* Ge2BiSbTe5 (Cm), (010) surface, 9.1 Å film: LAK (remark: doubtful: it includes the strain energy of another functional's geometry) surface energy 0.15 J/m²